Q: What does r²SCAN give for a Ga atom (neighbours O at 1.80, 1.83 and 1.85 Å; H at 1.70 Å; nearest metal Ga at 3.03 Å; 1.7 Å from the defect) at an O vacancy holding one H (charge +1; as H on metal; the missing O was bonded to 1 In and 3 Ga; nearest metals Ga at 1.9 Å, Ga at 1.9 Å, Ga at 2.4 Å, In at 2.7 Å and Ga at 3.2 Å) in a-InGaO (In:Ga = 1:2) (remark: such values missed their lab check; a learned potential made the glass)?
A: The quadrupole coupling C_Q of ⁷¹Ga is 16.9 MHz and the field-gradient asymmetry η is 0.10.

Task: estimate the HSE result for the In-Au pair (In_Si–Au_Si) in silicon (Si) (charge -1, spin 1/2, about Cs symmetry, nucleus: Si with 4 Si at 2.35 to 2.37 Å, 2.36 Å from the atom with the most spin, mean of 2 alike) (remark: the isotropic part lacks core polarization).
Answer: principal ²⁹Si hyperfine value (smallest in size) -9.69 MHz, principal ²⁹Si hyperfine value (middle in size) -10.9 MHz and principal ²⁹Si hyperfine value (largest in size) -21.4 MHz

Q: What does r2SCAN+rVV10 give for the reaction Ti(NMe2)4 → Ti(NMe2)3* + NMe2* (dissociative adsorption) on bare Nb(110) surface (surface cell area 1.23 nm²) (remark: this method missed its lab check on barriers; its electronic state is in doubt)?
A: The activation barrier (from the adsorbed state) is 0.44 eV, the transition-state energy (relative to the separated reactants) is -2.60 eV, the reverse barrier is 0.07 eV and the overall barrier (largest rise from any state to a later one) is 0.44 eV.

Task: estimate the LC-ωPBE-D3(BJ)/SMD//B3LYP-D4 result for Si(OH)₂F–CH₃ + H₃PO₄ (aqueous Si–C cleavage, low-k organosilicate cluster model) (associative pathway, 3 additional explicit waters, etchant concentration 1 mol/L) (remark: this method missed its lab check; the change with temperature is unreliable).
Answer: log10 of the Eyring rate per bond in s⁻¹ (80 °C, 1 mol/L of etchant) -13.3 and log10 of the Eyring rate per bond in s⁻¹ (160 °C, 1 mol/L of etchant) -10.6

Q: What does ωB97M-V//ωB97X-D3(BJ) give for the gas-phase abstraction Ru(cymene)(tmm) + F → Ru(cyclo[C(CH(CH3)2)CHCHC(CH2)CHCH])(tmm) + HF (cymene: p-cymene, tmm: trimethylenemethane)?
A: The Eckart tunneling factor at the highest transition state (100 °C) is 1, the Eckart tunneling factor at the highest transition state (200 °C) is 1, the Eckart tunneling factor at the highest transition state (300 °C) is 1 and the Eckart tunneling factor at the highest transition state (400 °C) is 1.

Task: estimate the RPBE result for Mo2C (Pbcn) (ζ-Fe2N-type structure, axes a < c < b, in tension along [010], other stresses relaxed) (remark: past the first instability in r2SCAN).
Answer: true tensile stress (at 27.5% tensile strain) 31.8 GPa

Q: What does transition-state theory on r2SCAN+rVV10 give for the reaction Si-O + H2 → Si-H + H-O of one molecule with one Si-O bond in borosilicate glass with an atomic ratio B:Si = 4:15 (modeled as Si₃₀B₈O₇₂) (cleavage of one 1.62 Å bond chosen for a low-lying transition state, between an attacked Si bonded to 4 O and a leaving O bonded to 1 B and 1 Si with a bond angle of 136°) (remark: not checked against measurements; the glass is a bond-switching model; no tunnelling or back reaction)?
A: The log10 of the prefactor in s⁻¹ (including the zero-point term, 25 °C) is 9.0, the log10 of the rate constant in s⁻¹ (once the molecule is beside the bond, 400 °C) is -9.0, the log10 of the rate per bond in s⁻¹ (in equilibrium with the gas at 1 bar, 400 °C) is -11.1, the log10 of the prefactor in s⁻¹ (including the zero-point term, 400 °C) is 9.0, the log10 of the rate constant in s⁻¹ (once the molecule is beside the bond, 900 °C) is -1.4 and the log10 of the rate per bond in s⁻¹ (in equilibrium with the gas at 1 bar, 900 °C) is -3.6.

Task: estimate the PBEsol on HSE06 geometries result for the Hf-Ge pair (Hf_Al–Ge_Al) in aluminum nitride (AlN) (charge +1, spin 1/2, about C1 symmetry, nucleus: Al with 4 N at 1.87 to 1.90 Å, 3.15 Å from the atom with the most spin) (remark: this charge is never the stable one; the isotropic part lacks core polarization).
Answer: isotropic ²⁷Al hyperfine coupling a 22.4 MHz and axial ²⁷Al hyperfine coupling b (A∥ = a + 2b) 1.41 MHz

Q: What does HSE06 ΔSCF on r2SCAN+rVV10 geometries give for a C atom (in C9H17N2O3Zr; bonded to 2 H, N and O) of the adsorbed product of the step O-Zr(C5H5)(NMe2)2* + O3 → O-Zr(C5H5)(NMe2)(NMeCH2-OOOH)* (earlier: ZrCp(NMe2)3 binds at O-H and loses NMe2 as HNMe2) on hydroxylated monoclinic ZrO2(-111), with 4.5 bridging OH per nm² (coverage 0.75 per nm²) (remark: its lab check passed, but had no case like this; the product may have lower forms)?
A: The core-level C 1s binding energy (from the vacuum level of the adsorbate-free surface, calibrated to one measured line) is 291.67 eV.

Task: estimate the r2SCAN+rVV10 result for a SnS-type PbSnSSe monolayer with Sn and S on top and Pb and Se on the bottom (homogeneous ferroelectric switching, lattice constants fixed, s the path length over all atoms) (remark: not checked against measurements).
Answer: polar displacement of the metals along the armchair axis at s = 0.85 Å -0.22 Å, polar displacement of the metals along the armchair axis at s = 0.94 Å -0.28 Å and polar displacement of the metals along the armchair axis at s = 1.04 Å -0.32 Å

Task: estimate the PBEsol ΔSCF on r2SCAN+rVV10 geometries result for a surface O atom (bonded to 3 Al; accepting an H bond from O; 2.9 Å below the adsorbate-free surface's top heavy atom) beside intact adsorbed W(CO)6 on a-Al₂O₃ (7.2 OH/nm²) (0.90 nm⁻² coverage) (remark: its lab check passed, but had no case like this; one small patch, and a learned potential made the glass; the surface is metastable, as it has a lower form; a bond of the surface opens).
Answer: core-level O 1s binding energy (from the vacuum level of the adsorbate-free surface, calibrated to one measured line) 535.86 eV and core-level O 1s binding-energy shift (relative to the substrate's own line) -0.18 eV

Q: What does LAK on r2SCAN geometries give for InN (P63mc) with C on 2.78% of the In sites (8.9×10²⁰ cm⁻³) (periodic array of neutral dopants, at the undoped r2SCAN lattice, site symmetry m, no spin-orbit coupling) (remark: the same calculation in HSE06 missed its lab check)?
A: The optical effective mass along c (undoped host with as many electrons in rigid bands) is 0.391 m_e and the optical effective mass perpendicular to c (undoped host with as many electrons in rigid bands) is 0.425 m_e.

Q: What does B3LYP-D4/C-PCM give for the second intermediate of the Si(OSiH₃)F₂–OSiH₃ cluster (modelling SiO₂) during acid hydrolysis of its Si–O bond with H₃O⁺ in water (2 further explicit waters, etchant at 1 mol/L, associative path; at this point: adduct)?
A: The Si-O distance (bond to the leaving group) is 1.617 Å.

Q: What does ωB97M-V//r2SCAN+rVV10 give for MoCl5 adsorbed on bare monoclinic HfO2(001) (coverage 0.95 per nm², intact) (remark: not checked against measurements; the surface is metastable, as it has a lower form)?
A: The adsorption energy (negative if bound) is -4.03 eV.

Task: estimate the r²SCAN result for an O atom (bonded to 3 In and 1 Zn at 1.98 to 2.45 Å) in a-InZnO (In:Zn = 1:1) (pristine, quenched model 5) (remark: such values missed their lab check; a learned potential made the glass; the sign means little, as η is near 1).
Answer: quadrupole coupling C_Q of ¹⁷O -2.15 MHz and field-gradient asymmetry η 0.91

Q: What does r2SCAN+rVV10 give for zinc blende GaN with Li on 2.08% of the cation sites and Si on 4.17% of the cation sites (stress-free, one quasi-random Ga45Si2LiN48 cell)?
A: The effective coordination number of N is 3.9 and the mean bond length of N is 1.932 Å.

Task: estimate the LAK on r2SCAN geometries result for an O atom (bonded to 3 Ga; 2.83 Å from the defect) at an O vacancy (charge 0; the missing O was bonded to 3 Ga and 1 Zn; nearest metals Ga at 1.6 Å, Ga at 1.8 Å, Ga at 2.1 Å, Zn at 2.7 Å and Ga at 3.5 Å) in a-GaZnO (Ga:Zn = 5:1) (remark: such values missed their lab check; a learned potential made the glass).
Answer: quadrupole coupling C_Q of ¹⁷O 5.06 MHz

Task: estimate the ωB97M-V//ωB97X-D3(BJ) result for dissociative electron attachment to Mg(OH)(acetylacetonate) in the gas phase, giving Mg(OH)⁻ + the neutral acetylacetonyl radical (acac: acetylacetonato) (remark: not checked against measurements).
Answer: thermochemical threshold energy at 0 K 4.01 eV

Task: estimate the DD-RSH-CAM result for Mo on Sr's site in cubic SrTiO3 (Pm-3m) (remark: a less sure level; less sure for a partly filled d or f shell).
Answer: transition level above valence band (+2/+1) 3.03 eV and transition level below conduction band (+2/+1) 1.23 eV

Q: What does optB86b-vdW on r2SCAN geometries give for Hf dissolved in Ni₂Al₃ (No. 164) (chemical potentials bounded by the elemental phases or spontaneous vacancy formation, competing compounds not considered) (remark: the same calculation in r2SCAN missed its lab check; may not be converged with the cell's size; this route is in doubt)?
A: The equilibrium activation energy of diffusion by Ni vacancies, from its most stable site (Ni-rich) is 6.46 eV and the equilibrium activation energy of diffusion by Ni vacancies, from its most stable site (Al-rich) is 2.35 eV.

Q: What does PBEsol ΔSCF on r2SCAN geometries give for the Zn-Si pair (Zn_Ga–Si_Ga) in CuAu-type In₀.₅Ga₀.₅As (In and Ga in alternate (001) planes (the real alloy is mostly random), charge 0, atom: Si with 4 As at 2.37 to 2.41 Å, part of the defect) (remark: such values missed their lab check; one k-point can split like atoms by about 0.3 eV; the frozen core may make Si's shifts 10 to 20% too large)?
A: The core-level Si 2p binding-energy shift (relative to Si on Ga's site at charge +1) is -0.25 eV.

Q: What does HSE06 on r2SCAN geometries give for a Ga atom (bonded to 4 O; 2.33 Å from the defect) at an O vacancy holding two H (charge +2; as one H on metal and a hydroxyl; the missing O was bonded to 2 Ga and 1 Zn; nearest metals Ga at 1.9 Å, Ga at 2.2 Å, Zn at 2.6 Å, Ga at 3.0 Å and Ga at 3.6 Å) in amorphous In-Ga-Zn oxide (In:Ga:Zn = 1:4:1) (remark: such values missed their lab check; a learned potential made the glass; the sign means little, as η is near 1)?
A: The quadrupole coupling C_Q of ⁷¹Ga is 21.8 MHz.

Q: What does PBE0-D3(BJ)/SMD//B3LYP-D4 give for OH⁻-induced Si–Si cleavage of SiH₂(SiH₃)-SiH₃ in water (cluster model for Si) (no further explicit solvent waters, etchant at 1 M, associative pathway) (remark: this method missed its lab check; the change with temperature is unreliable; with so few waters the barrier may be far off)?
A: The log10 of the Eyring rate per bond in s⁻¹ (80 °C, 1 mol/L of etchant) is 7.3.

Q: What does PBEsol at r2SCAN's lattice give for the H-N pair (Hᵢ–N_C) in 3C-silicon carbide (3C polytype, charge 0, C2v symmetry, local vibrational mode: the 2nd highest of 4)?
A: The harmonic wavenumber is 1409 cm-1.